Simulation summary

Si6C5Ge [Pm]
functional: WC
mean density of states in a window of roughly ±0.4 eV centred on E_F: 0.088 states/eV per atom

1T-zirconium(IV) telluride [P-3m1], Sn-on-Zr substitution, 1-in-9 replacement
functional: LDA (VWN)
mean density of states in a window of roughly ±0.4 eV centred on E_F: 0.378 states/eV per atom

Cs4CrTe4 [I-42m], (1 1 0) face, thickness t = 21.2 Å
functional: BEEF-vdW
maximum site-projected spin moment: 2.388 Bohr magnetons

β-Y2Si2O7 [C2/m], Pd substituting for Y, 1 in 6
functional: r²SCAN
net spin magnetization integrated over the cell: 1 Bohr magnetons
maximum site-projected spin moment: 0.647 Bohr magnetons

ScIn2Al3N6 [Cm], Ge-on-Al substitution (site 2 of 3), 1-in-9 replacement
functional: HSE06
remark: doubtful: it includes the strain energy of another functional's geometry
substitution energy E_sub: 3.90 eV

Cu2ICl [P-4m2]
functional: WC
remark: doubtful: it includes the strain energy of another functional's geometry
energy relative to the composition-weighted average of CuI and CuCl in their F-43m forms: 27.12 meV atom⁻¹

FePd2O6 [P-31m], 2D sheet, 2-layer slab
functional: r2SCAN+rVV10
remark: doubtful
magnetic moment per atom: 0.44 Bohr magnetons per atom

TaNb3Ru4 [P4/mmm], (1 1 0) face, thickness t = 10.7 Å
functional: r2SCAN+SOC
vacuum work function: 4.53 eV